N_O defect in amorphous InGaZnO4 with a low mass density of 5.24 g cm⁻³, O site, d(Ga–O) = 1.80, 1.87 Å and d(Zn–O) = 1.95 Å in the defect-free cell / HSE06 (relaxed in HSE06) (remark: a learned potential made the glass; not checked against measurements, and a related check on crystals missed; one site in one model) / effective correlation energy U: 0.90 eV
H interstitial near SiO2 on polar-face 4H-SiC, 4.6 Å into the 4H-SiC from interface 1, the Si face, (0001), of 4H-SiC against SiO2, bonded to 1 C + 1 Si at charge +1, bonded to 3 Si at charge -1 / HISS (remark: one site in one model; its depth differs with its charge; the same calculation in HSE06 missed its lab check) / effective U for charge state 0: -1.11 eV